Mg₃₂C₁₅As (Im3̄m) was studied in r2SCANh, where its net magnetization equals 0.00 μB per atom.

γ-magnesium orthogermanate was studied in r2SCAN+rVV10, where its depth of the hole polaron level equals 1.83 eV and its hole self-trapping energy equals 0.62 eV.

Ga in an interstitial position in MgCdZn₂Se₄ (I4̄2m) was studied in a hydrogen-like model (on r2SCAN+rVV10's band mass) (remark: a hydrogen-like estimate), where its donor ionisation energy (EC − ED) equals 0.03 eV.

La₃SnO₆ (R3̄) was studied in HSE06 hybrid DFT, where its calculated VBM–CBM gap equals 3.26 eV.

Within r2SCAN meta-GGA, La4MgTi3O12 (P-1) (remark: 58% if the elements aren't told apart) is found to have a relative area of the most exposed facet family in the Wulff construction of 15 %.

Within HISS, ZnGaPS (R3m) is found to have a calculated HISS band gap of 3.12 eV and a calculated difference between the lowest direct and fundamental band gaps (E_dir − Eg) in HISS of 0.20 eV.

KZrS₂ (101̄7) (R3̄m) was studied in r2SCAN meta-GGA, where its γ_surf equals 0.45 J m⁻².

Mg₃Pd (P6₃cm) was studied in r2SCAN meta-GGA, where its calculated VBM–CBM gap equals 0.00 eV.

Within r2SCAN+rVV10, the (0001) surface of Pb3As2 (R-3m) is found to have a work function of 3.48 eV.

Within DD-RSH-CAM with spin-orbit coupling, LiNbO3-type zinc metatitanate (R3c) is found to have a calculated VBM–CBM gap of 5.67 eV. When ZnTiO3 (R-3) is measured, the band gap is 3.1 eV.

Within r2SCAN+rVV10, Zn₃BeS₄ (I4̄2m) is found to have an average volume per atom of 18.0 Å³ per atom.

CsSrP (001) (P4/nmm) was studied in r2SCAN meta-GGA, where its γ_surf equals 0.20 J m⁻².

Sc₂NiAl₈ (112) (P4/mmm) (treated as non-magnetic) was studied in r2SCAN meta-GGA, where its work function equals 4.31 eV.

Within r2SCAN+rVV10, lithium aluminum disulfide (100) (Pna2₁) is found to have a γ_surf of 0.77 J m⁻².

Within r2SCAN with the RPA's correction, fluorite-type CoSi2 (Fm-3m) is found to have an average vacancy-set energy with RPA correction of 1.57 eV.

Within the study of adsorption in HSE06 (starting from r2SCAN's structures), PrPaO₄ (112) (I4₁/amd) is found to have an adsorption energy E_ads of CO calculated with the HSE06 hybrid functional of -0.19 eV.

Ag₂GeTeS₂ (Cmc2₁) was studied in r2SCAN+rVV10, where its average volume per atom equals 24.8 Å³ per atom.

Within r2SCAN meta-GGA, Y₄TeS₂ (130) (Cmcm) is found to have a γ_surf of 0.75 J m⁻².

Within GGA-PBEsol, Sc₂HfN₃ (P3̄m1) (rich: N) is found to have a surface formation energy of the most favourable termination of the easiest face at the N-rich extreme of 1.52 J m⁻² and a work function of the most stable termination of the lowest-energy surface in the N-rich limit of 2.33 eV.

Within r2SCAN meta-GGA, Pd₈Ge₂As (C2/m) is found to have a net magnetization of 0.00 μB per atom.

The (100) surface of rock-salt ZrN (Fm-3m) was studied in r2SCAN meta-GGA, where its r2SCAN-calculated adsorption energy E_ads for CH₃ equals 0.17 eV.

Zr₃TiZn₄ (104) (P4/mmm) was studied in r2SCAN meta-GGA, where its work function equals 4.17 eV.

The (31-1) surface of Zr2Ti2N3 (C2/m) was studied in BEEF-vdW, on RPBE's structures, where its H adsorption energy (BEEF-vdW) equals -0.79 eV.

Within r2SCAN meta-GGA, Cu₄Hg₈PdGa₃S₁₆ (I4̄) is found to have a net magnetization of 0.00 μB per atom.

YHf₄N₆ (130) (Cmcm) was studied in the study of adsorption in HSE06 (starting from r2SCAN's structures), where its adsorption energy E_ads of CO calculated with the HSE06 hybrid functional equals -1.559 eV.

Mg(SH)Cl (P6₃mc) was studied in r2SCAN+rVV10, where its average volume per atom equals 18.4 Å³ per atom.

Within r2SCAN meta-GGA, ZrZn₂Ga (111) (P4/mmm) is found to have a work function of 4.00 eV.

KZnSb (P6₃/mmc) was studied in r2SCAN meta-GGA, where its formation energy equals -0.52 eV per atom.

Cu24Ta8TeSe31 (R3m) was studied in r2SCANh, where its net magnetization equals 0.00 μB per atom.

nickel(II) aluminate (Imma) (start: r²SCAN) was studied in DFT (r2SCAN), where its band gap of the r2SCAN starting point for G0W0 equals 3.03 eV.

Within r2SCAN meta-GGA, CrB-type niobium monoboride is found to have a formation energy of -0.85 eV per atom.

Within r2SCAN+rVV10, scandium orthoaluminate perovskite (Pnma) is found to have a formation energy of -3.64 eV per atom.